pristine Ir(111), F atom (in F5W; bonded to W; F-W 1.89 Å) of the adsorbed product of the step WF6 → WF5* + F*, at a coverage of 0.98/nm² by r2SCAN ΔSCF on r2SCAN+rVV10 geometries (remark: not checked against measurements; the product may have lower forms) => F 1s BE shift, initial-state part (adsorbate-free surface WF added, reference: F bonded to W in gas-phase WF₆) -1.99 eV
bare TiN(100), reaction TiCl3* → TiCl2* + Cl* (further dissociation; following TiCl4 → TiCl3* + Cl*; the grafted Ti is bonded to one N of the surface), 1.16 nm² cell by rev-vdW-DF2//r2SCAN+rVV10 (remark: not checked against measurements) => E_a 1.10 eV, activation energy for the back reaction 0.19 eV
Co (space group P6₃/mmc), step running along the [0001] direction on the (10-10) facet, (3-1-20) vicinal slab, no reconstruction, step height 1 layer, terrace width 6.1 Å, short first interlayer spacing on the terrace, second-lowest-energy step-edge termination (PBEsol), minimum coordination number 5 at Co, evaluated at the Co site of coordination number 10 within 2.92 Å by PBEsol => outward relaxation perpendicular to the vicinal surface relative to the bulk-terminated position 0.03 Å, average relative bond-length change Δd/d_bulk -0.3 %, centre of the occupied d band (ε_d − E_F) -2.14 eV, atomic magnetic moment 1.67 Bohr magnetons
TiSrO₃ (space group Pm-3m), cleavage fracture on (110) planes, cubic perovskite, a cut that splits one atomic plane's atoms between the two sides, O outermost on both sides by HSE06 on r2SCAN geometries (remark: not checked against measurements; in r2SCAN the structure is unstable, or nearly so, even before it's strained; may depend on the slab's thickness) => Griffith work of fracture after relaxation in a 1×1 in-plane cell (both fracture surfaces together) 2.26 J/m^2
PtSi (space group Pnma), cleavage fracture on (001) planes, MnP-type cell with c > a > b, cleaved at a 0.98 Å layer spacing, leaving Si atoms topmost on each face by r2SCAN (remark: in r2SCAN the structure is unstable, or nearly so, even before it's strained) => rigid-body separation energy E_sep at a crack opening of 1.05 Å 2.226 J/m^2, rigid-body separation energy E_sep at a crack opening of 1.4 Å 2.765 J/m^2, rigid-body separation energy E_sep at a crack opening of 1.9 Å 3.226 J/m^2, rigid-body separation energy E_sep at a crack opening of 2.6 Å 3.492 J/m^2, rigid-body separation energy E_sep at a crack opening of 3.6 Å 3.602 J/m^2, unrelaxed W_sep at large separation 3.648 J/m^2
second intermediate (Int2) for HF₂⁻ attack on SiF₃-NHCH₃ (a cluster representing SiCN) leading to Si–N bond rupture in water, 3 further explicit waters, etchant at 1 mol/L, associative path; at this point: adduct by B3LYP-D4/C-PCM => d(Si–N) for the bond to the leaving group 1.907 Å
excess carbon atom in a-Ta₅₀N₃₂O₁₈, single cell, most stable site, Ta neighbors at 2.09, 2.10, 2.20, 2.21, 2.22, 2.27 Å by r2SCAN (remark: a most stable site has a host atom moved to another place, and a lower one may have been missed; a learned potential made the glass) => net Bader charge of the carbon atom -1.90 e, rough estimate of the partial volume of carbon 4.1 Å³, largest displacement magnitude among host atoms (on N) 3.15 Å
bixbyite In₂O₃, Os-for-In substitution, charge +2, spin 3/2, on the In site with 6 O at a mean 2.18 Å, about S6 symmetry, nucleus: O with 4 In at 2.16 to 2.21 Å, 4.49 Å from the atom with the most spin, mean of 6 alike by PBEsol on HSE06 geometries => a_iso(¹⁷O) -0.45 MHz, anisotropic ¹⁷O hyperfine coupling constant b (A∥ = a + 2b) -0.21 MHz, electric quadrupole interaction constant eQV_zz/h of O-17 0.91 MHz, site spin magnetisation (Voronoi-cell integration) 0.005 electrons
W (space group Pm-3n), Sn dissolved by optB86b-vdW on r2SCAN geometries (remark: the same calculation in r2SCAN missed its lab check on differences between solutes) => activation energy for vacancy-mediated diffusion at equilibrium, referenced to the most stable site 5.95 eV
Al₃Ni₂ (space group P-3m1), Mn diffusing by the vacancy mechanism, substitutional on the Ni site, paired with a Ni vacancy, chemical potentials limited by the elemental phases or spontaneous vacancy formation, competing compounds neglected by RPBE on r2SCAN geometries (remark: the same calculation in r2SCAN missed its lab check; the whole cell distorts, so it may depend on the cell's size; diffusion in real samples may be far faster) => activation energy of diffusion with equilibrium vacancies, Ni-rich 4.07 eV, activation energy of diffusion with equilibrium vacancies, Al-rich 2.58 eV
bare InAs(110) surface, reaction CBr4(g) → CBr3* + Br* (dissociative adsorption; CBr3 goes to the In atom and Br to the As atom) at two bonded surface atoms (bare In and bare As), lateral cell area of 1.57 nm² by RPBE//r2SCAN+rVV10 (remark: not checked against measurements; other bonds change too) => reaction energy ΔE, separated reactants → product 0.45 eV
rhombohedral LaAlO3 (space group R-3c), Mg on Al's site, with the pure elements as reservoirs by rev-vdW-DF2 with HSE06 band edges (remark: not checked against measurements) => defect formation enthalpy with the Fermi energy at midgap 1.80 eV, favored charge state for the Fermi level at the gap center -1 e